DFT results

## substitutional C on the Se site in a freestanding puckered SnSe monolayer
DFT-HSE06 results
remark: one charge is never the lowest in HSE06 (negative U); such values missed their lab check
acceptor ionization energy (0/-): 0.94 eV
acceptor level (0/-) below Ec: 0.67 eV
charge-state transition energy E(0/-1) on the absolute vacuum scale: -3.84 eV

## Co_i in a-SiN:H ([H] = 20 at.%), mean over cells' lowest sites
HSE06 on r²SCAN geometries results
remark: not checked against measurements; the glass is a bond-switching model; this method may prefer other sites
acceptor ionization energy (0/-): 2.99 eV